First-principles data

compound  space group  case  functional  remark  result
amorphous In-Ga-Zn oxide (In:Ga:Zn = 4:1:1)  -  O atom (bonded to 3 In; 3.42 Å from the defect) at interstitial H (charge -1; as H on metal; nearest metals Ga at 1.6 Å, Zn at 1.8 Å, In at 2.5 Å, Zn at 2.7 Å and Ga at 3.1 Å)  HSE06 on r²SCAN geometries  such values missed their lab check; a learned potential made the glass; usually not the lowest form at this charge; includes a lasting rearrangement of the glass  ¹⁷O C_Q 5.75 MHz
Si vacancy containing added H near the interface of Si$_3$N$_4$ with the (001) face of Si  -  1.2 Å from interface 1 on the Si side  HSE  one site in one model; this method missed its lab check  Fermi-contact term A$_{iso}$ for Si-29, atom of highest spin density, q = -2 -526.3 MHz
substitutional C at the Si site near the interface between SiO$_2$ and the polar faces of 4H-SiC  -  1.3 Å into the amorphous SiO2 from interface 2, the C face, (000-1), of 4H-SiC against SiO2, at a site bonded to 4 O, Fermi level at the VBM of 4H-SiC, against graphite and Si  r²SCAN  one site in one model; not checked against measurements  defect formation energy E$_f$ for q = +2 7.27 eV; defect formation energy E$_f$ for q = +1 6.72 eV; defect formation energy E$_f$ for q = 0 6.57 eV
hafnium(III) nitride  Fm$\bar{3}$m, no. 225  one Ar atom captured by the N monovacancy, argon with 6 Hf and 12 N in its coordination shell  RPBE on rescaled r²SCAN geometries  not checked against measurements; the small cell strains the interstitial, raising its energy  binding energy E$_b$ between the vacancy and the Ar interstitial (zero-point vibrations omitted, positive if binding is favourable) 3.49 eV; trapping energy of interstitial argon at the vacancy (positive if trapping is favourable, including r2SCAN zero-point energy) 3.51 eV
ZrCl$_4$ on the (101) surface of α-cristobalite SiO$_2$ carrying 4.9 NH$_2$ groups per nm²  -  molecular adsorption, coverage 0.61 nm⁻²  r²SCAN+rVV10  the surface is metastable, as it has a lower form  Q$_{Bader}$(adsorbate), net -0.11 e; change in vacuum level on adsorption 1.13 eV
otherwise uncovered Si$_{0.5}$Ge$_{0.5}$(001)-2×1, commensurate with the silicon lattice at −2.0% strain  -  reaction NH* → N* + H* (decomposition of an adsorbed fragment; the group's H moves to a surface Ge atom that is bonded to its site) bridging neighbouring atoms of two dimers in one row (Si and Si), 2.36 nm² supercell  r²SCAN+rVV10  this method missed its lab check on barriers; one random arrangement of the alloy; the surface rearranged as it relaxed  barrier height 2.04 eV; barrier for the reverse reaction 1.42 eV
hafnium(IV) silicate  I4$_1$/amd, no. 141  aluminum-vacancy pair (Al$_\text{Si}$–V$_\text{O}$), charge 0, spin 1/2, about Cs symmetry, nucleus: Hf with 7 O at 2.05 to 2.24 Å, 3.64 Å from the atom with the most spin  r²SCAN on HSE06 geometries  -  spin density integrated over the atom's Voronoi cell 0.165 electrons
clean Rh(111) surface  -  Cl atom (bonded to W, and to 2 Rh of the surface; Cl-W 2.59 Å, Cl-surface Rh 2.49 to 2.52 Å) of intact adsorbed WOCl4, θ = 1.01 nm⁻²  r²SCAN ΔSCF on r²SCAN+rVV10 geometries  not checked against measurements; partly dissociated, with a bond stretched by over 18%; at best metastable, as a reacted form is lower  BE(Cl 2p3/2) + Φ(adsorbate-free surface) − BE(Cl 2p3/2, Cl bonded to W in WOCl$_4$ gas) -2.13 eV; Cl 2p3/2 BE shift, initial-state part (adsorbate-free surface WF added, reference: Cl bonded to W in gas-phase WOCl$_4$) 0.63 eV; Cl 2p3/2 BE shift due to final-state effects, referenced to Cl bound to W in WOCl$_4$ vapor (WF of the adsorbate-free surface added to the BE) -2.76 eV